crystal  symmetry  functional  electronic density of states at the Fermi level N(EF) [per eV per atom]
C14 Laves phase ZrTc2  -  r²SCAN  0.90
BaNi2P2  I4/mmm  r²SCAN  0.66
Ag6GaSb  P4/mmm  r²SCAN  0.29
MgZn2Ga8  C2/m  r²SCAN  0.34
TiRh6Zn5  Cmmm  r²SCAN  0.35
Ca2Pd2Ga3  C2/m  r²SCAN  0.35
CaIrGaSn  Cmc21  r²SCAN  0.41
LaYPd  P2_1/c  r²SCAN  0.94
CuSi  Pnma  r²SCAN  0.13
LaCoIr2Ga4  R-3m  r²SCAN  0.46
YPdZn4  F-43m  r²SCAN  0.65
LaRhPdSnSb  P4/nmm  r²SCAN  0.49
Mg4MnPt15  P4/mmm  r²SCAN  0.84
PbAcAg2F8  P-1  r²SCAN  0.70
SrRh2B2  I4/mmm  r²SCAN  0.13
Ca5Pt2Sb  I4/mcm  r²SCAN  0.55
YBe13  Fm-3c  r²SCAN  0.18
Mg5WRh6  Immm  r²SCAN  0.35
Y2Ir2Al  C2/c  r²SCAN  0.60
WPt6In  P4/mmm  r²SCAN  0.49
ZrTi2Ru3  P4/mmm  r²SCAN  0.24
ZrTiCo4  F-43m  r²SCAN  0.62
MgAg6Zn  P-6m2  r²SCAN  0.23
TiNb2Se4S2  R3m  r²SCAN+rVV10  0.32